DFT results

When tetragonal NaZn2GaO4 in I-42m is calculated with PBEsol+U, the calculated band gap is 1.86 eV.